2H delafossite cuprous chromite / spin-polarised G₀W₀@r²SCAN (with PBEsol+U's spin-orbit coupling added) / CBM spin splitting (G0W0+SOC, r²SCAN starting point): 0.00 eV / Eg (r²SCAN+G₀W₀+SOC): 2.75 eV / spin-orbit-corrected offset of the lowest empty d level above EC in single-shot GW starting from r2SCAN: 0.00 eV